First-principles data

With DFT-PBE, we obtain for Li₂HOCl in Pnma, No. 62 an energy of formation of -1.69 eV/atom. Calculations on ordered GaAs₀.₈Sb₀.₂ in Cm, No. 8 with DFT-PBEsol yield an energy of formation of -0.26 eV/atom. With PET-OMAD-S (machine-learned potential), we obtain for Nb₅C₂N₃ in Immm, No. 71 an energy of formation of -0.99 eV/atom. Calculations on Gd2Cu6As2P3 in I4/mmm with PBE+U yield an energy of formation of -0.48 eV/atom. Calculations on Ga2AlB3N6 in P3m1 with MACE-MPA-0 (machine-learned potential) (remark: doubtful: it includes the strain energy of another functional's geometry) yield an energy of formation of -0.37 eV/atom. Calculations on TiAgCoAl in P4mm, No. 99 with DFT (LDA) (remark: doubtful: it includes the strain energy of another functional's geometry) yield an energy of formation of -0.32 eV/atom. Calculations on ordered AlSe₀.₂₅S₀.₇₅ in Pm, No. 6 with PBEsol+D3(BJ) (remark: doubtful: it includes the strain energy of another functional's geometry) yield an energy of formation of -0.76 eV/atom. With PET-OMat-S (machine-learned potential), we obtain for NaScN₂I₂ in P4/mbm, No. 127 an energy of formation of -0.87 eV/atom. Calculations on MgZn2SSe2 in P-3m1 with DFT-PBE yield an energy of formation of -0.68 eV/atom. Calculations on cubic Laves phase SrPd₂ in Fd-3m, No. 227 with PET-OMat-S (machine-learned potential) yield an energy of formation of -0.64 eV/atom. Calculations on Sc2Ge2Te5 in P-3m1 with rVV10 yield an energy of formation of -0.67 eV/atom. With PET-OMAD-S (machine-learned potential), we obtain for ordered Cd₀.₂₅Zn₀.₇₅S₀.₇₅Te₀.₂₅ in P3m1, No. 156 an energy of formation of -0.62 eV/atom. With DFT-PBEsol, we obtain for InGa₅PAs₅ in P3m1, No. 156 an energy of formation of -0.28 eV/atom. With DFT-PBE, we obtain for LaFeGa₃ in P6₃/mmc, No. 194 an energy of formation of -0.45 eV/atom. With DFT-PBEsol, we obtain for Ba₂RuSnO₆ in Fm-3m, No. 225 an energy of formation of -2.07 eV/atom. With DFT-PBE, we obtain for Zn₆SeS₂Te₃ in P31m, No. 157 an energy of formation of -0.57 eV/atom.